First-principles data

MACE-MPA-0 (machine-learned potential) predicts that a neutral sodium monovacancy in Na<sub>3</sub>SbO<sub>3</sub> in I-43m (28-atom supercell, elemental reference states) has a formation energy of 2.29 eV.
DFT (PBEsol) predicts that a neutral Ca vacancy in Li2CaSiO4 in I-42m (32-atom cell, from the pure elements) has a formation energy of 9.32 eV.
MACE-MPA-0 (machine-learned potential) predicts that a neutral hafnium monovacancy (next to 2 Hf, 10 Si and 2 Ta) in hafnium tantalum silicide (Hf<sub>3</sub>TaSi<sub>8</sub>) in C222 (24-atom supercell, elemental reference states) has a formation energy of 3.42 eV.
MACE-MPA-0 (machine-learned potential) gives a neutral N vacancy (site 2 of 3) in YSc5N6 in P-3m1 (36-atom cell, from the pure elements) a formation energy of 2.95 eV.
DFT (PBEsol) predicts that a neutral oxygen monovacancy (site 4 of 4) in LiNiP<sub>2</sub>O<sub>7</sub> in C2 (33-atom supercell, elemental reference states) has a formation energy of 1.51 eV.
r²SCAN+D3(BJ) predicts that a neutral oxygen interstitial defect in In<sub>4</sub>Sb<sub>3</sub>As in P-43m (32-atom supercell, elemental reference states) (remark: doubtful: it includes the strain energy of another functional's geometry) has a formation energy of -1.37 eV.
DFT-LDA gives a neutral antimony monovacancy (site 2 of 2) in GeBi<sub>2</sub>Sb<sub>2</sub>Te<sub>7</sub> in P3m1 (36-atom supercell, elemental reference states) (remark: doubtful: it includes the strain energy of another functional's geometry) a formation energy of 2.24 eV.
PBE+D3(BJ) gives a neutral tin monovacancy (site 5 of 5) in magnesium tin oxide (MgSn<sub>5</sub>O<sub>6</sub>) in Cm (36-atom supercell, elemental reference states) a formation energy of 2.61 eV.
r²SCAN+rVV10 predicts that neutral zinc on the cadmium site in CdZnSSe in Pmm2 (+0.75% equibiaxial strain parallel to (100) ({100} of the underlying tetragonal lattice), 32-atom simulation cell, pure elements as reservoirs) has a formation energy of -0.22 eV.
DFT (PBEsol) gives a neutral gallium monovacancy in scandium indium gallium oxide (ScInGa<sub>2</sub>O<sub>6</sub>) in P-3m1 (30-atom supercell, elemental reference states) a formation energy of 9.60 eV.
SevenNet-l3i5 (machine-learned potential) gives a neutral Zn-on-Mg antisite (site 2 of 3) in Mg5ZnO6 in Cmmm (24-atom cell, from the pure elements) a formation energy of 2.79 eV.
PET-OMat-S (machine-learned potential) predicts that a neutral nitrogen monovacancy (next to 3 Ga and 3 Y) in yttrium scandium gallium nitride (YScGaN<sub>3</sub>) in P3m1 (-3% biaxial (0001) strain, 24-atom supercell, elemental reference states) has a formation energy of 2.57 eV.
PET-OMAD-S (machine-learned potential) gives a neutral Li vacancy in LiB2C4 in Cmmm (28-atom cell, from the pure elements) a formation energy of 2.13 eV.
DFT (PBEsol) gives neutral interstitial cadmium in defect chalcopyrite CdIn<sub>2</sub>Te<sub>4</sub> in I-4 (35-atom supercell, elemental reference states) (remark: doubtful) a formation energy of 1.00 eV.
DFT (PBEsol) predicts that neutral silver on the arsenic site in SrAg<sub>4</sub>AsSb in R3m (28-atom supercell, elemental reference states) has a formation energy of 1.24 eV.
PBE+D3(BJ) predicts that a neutral hafnium monovacancy in hafnium telluride (HfTe<sub>2</sub>) in P-3m1 (Hf-rich case, periodic cell with 27 atoms) has a formation energy of 4.12 eV.
PBE+D3 gives a neutral tellurium monovacancy (site 2 of 4) in magnesium cadmium telluride (MgCd<sub>3</sub>Te<sub>4</sub>) in P3m1 (32-atom supercell, elemental reference states) (remark: doubtful: it includes the strain energy of another functional's geometry) a formation energy of 2.57 eV.
DFT (PBE) predicts that a neutral copper monovacancy in intermetallic Cu<sub>2</sub>Al<sub>3</sub> in P-3m1 (Al-rich case, periodic cell with 30 atoms) has a formation energy of 0.19 eV.
r2SCAN meta-GGA gives neutral silicon on the tin site in Sn<sub>2</sub>GeSiO<sub>8</sub> in C2/m (36-atom supercell, elemental reference states) (remark: doubtful) a formation energy of -2.49 eV.
DFT (PBEsol) gives a neutral gallium monovacancy in intermetallic TbYGa<sub>4</sub> in P6/mmm (24-atom supercell, elemental reference states) a formation energy of 1.80 eV.
DFT (PBEsol) predicts that neutral palladium on the arsenic site in palladium cadmium arsenide (Pd<sub>5</sub>CdAs) in P4/mmm (28-atom supercell, elemental reference states) has a formation energy of 3.60 eV.
DFT (PBE) gives a neutral Zr vacancy in ZrO2 in P42/nmc (24-atom cell, Zr-rich) a formation energy of 15.88 eV.
DFT-LDA predicts that a neutral N vacancy in ScInN2 in R-3m (under +1.6% of biaxial strain in the (0001) plane ({111} on the underlying cubic axes), 28-atom cell, from the pure elements) (remark: doubtful: it includes the strain energy of another functional's geometry) has a formation energy of 3.66 eV.
DFT-LDA predicts that a neutral S-on-Se antisite defect in Cd3SSeTe in Imm2 (30-atom supercell, elemental reference states) (remark: doubtful: it includes the strain energy of another functional's geometry) has a formation energy of -0.07 eV.